According to r2SCAN meta-GGA, NaPoSe2(1 0 1) (I41/amd) (16.0-Å-thick slab) has an average distance from each atom to its closest neighbor of 2.856 Å, a slab thickness d between the centres of the outermost atoms of 14.36 Å and a closest atom–atom distance of 2.766 Å.

According to r2SCAN meta-GGA, NbRu3Ge2(1 0 1) (P4/mmm) (11.4-Å-thick slab) has an average distance from each atom to its closest neighbor of 2.535 Å, a slab thickness d between the centres of the outermost atoms of 10.61 Å and a closest atom–atom distance of 2.437 Å.

At the HSE06 hybrid DFT level, K6O2Se(11-20) (P-31m) (3.4-Å-thick slab) shows an average distance from each atom to its closest neighbor of 2.549 Å, a slab thickness d between the centres of the outermost atoms of 2.694 Å and a closest atom–atom distance of 2.462 Å.

According to GGA-PBEsol, NiCo2Se4(0 1 0) (C2/m) (5.3-Å-thick slab) has an average distance from each atom to its closest neighbor of 2.280 Å, a slab thickness d between the centres of the outermost atoms of 4.000 Å and a closest atom–atom distance of 2.243 Å.

According to r2SCAN meta-GGA, HfZr3CN3(1 1 0) (P4mm) (11.4-Å-thick slab) has an average distance from each atom to its closest neighbor of 2.231 Å, a slab thickness d between the centres of the outermost atoms of 9.413 Å and a closest atom–atom distance of 2.145 Å.

According to r2SCAN meta-GGA, MgAu2Sn(1 1 0) (Fm-3m) (4.8-Å-thick slab) has an average distance from each atom to its closest neighbor of 2.841 Å, a slab thickness d between the centres of the outermost atoms of 2.814 Å and a closest atom–atom distance of 2.812 Å.

According to HSE06 hybrid DFT, LiMgBN2(1 0 0) (I-4m2) (11.3-Å-thick slab) has an average distance from each atom to its closest neighbor of 1.613 Å, a slab thickness d between the centres of the outermost atoms of 9.535 Å and a closest atom–atom distance of 1.316 Å.

At the r2SCAN meta-GGA level, LaPd2Ga(11-20) (P63/mmc) (11.0-Å-thick slab) shows an average distance from each atom to its closest neighbor of 2.689 Å, a slab thickness d between the centres of the outermost atoms of 8.882 Å and a closest atom–atom distance of 2.543 Å.

At the r2SCAN meta-GGA level, Sc2Zn2Sn(1 0 0) (P4/mbm) (10.2-Å-thick slab) shows an average distance from each atom to its closest neighbor of 2.671 Å, a slab thickness d between the centres of the outermost atoms of 8.946 Å and a closest atom–atom distance of 2.424 Å.

At the r2SCAN meta-GGA level, SrPd2In(11-20) (R-3m) (11.5-Å-thick slab) shows an average distance from each atom to its closest neighbor of 2.787 Å, a slab thickness d between the centres of the outermost atoms of 9.248 Å and a closest atom–atom distance of 2.657 Å.

At the r2SCAN+rVV10 level, a sheet of SnAsTe3 (R3m) (2 layers) shows an average distance from each atom to its closest neighbor of 2.904 Å, a height difference Δz between the highest and lowest atoms of 17.36 Å and a mean interlayer d-spacing of 10.23 Å.

At the r2SCAN meta-GGA level, Au2Al(0 0 1) (Pnma) (8.9-Å-thick slab) shows an average distance from each atom to its closest neighbor of 2.603 Å, a slab thickness d between the centres of the outermost atoms of 7.386 Å and a closest atom–atom distance of 2.584 Å.

At the HSE06 hybrid DFT level, ordered In0.25Al0.75P0.25As0.75(11-20) (P3m1) (6.1-Å-thick slab) shows an average distance from each atom to its closest neighbor of 2.427 Å, a slab thickness d between the centres of the outermost atoms of 4.810 Å and a closest atom–atom distance of 2.316 Å.

At the r2SCAN meta-GGA level, the (11-20) surface of Y3PdAg2 (P-3m1) (10.0 Å film) shows an average distance from each atom to its closest neighbor of 2.917 Å, a slab thickness d between the centres of the outermost atoms of 7.762 Å and a closest atom–atom distance of 2.814 Å.

At the r2SCAN+rVV10 level, a nanosheet of SrGe2P2 (R-3m) (2L) shows an average distance from each atom to its closest neighbor of 2.610 Å, a height difference Δz between the highest and lowest atoms of 14.96 Å and a mean interlayer d-spacing of 8.470 Å.

At the r2SCAN meta-GGA level, ZrNiCuSi2(1 0 0) (I-4m2) (3.7-Å-thick slab) shows an average distance from each atom to its closest neighbor of 2.340 Å, a slab thickness d between the centres of the outermost atoms of 3.245 Å and a closest atom–atom distance of 2.196 Å.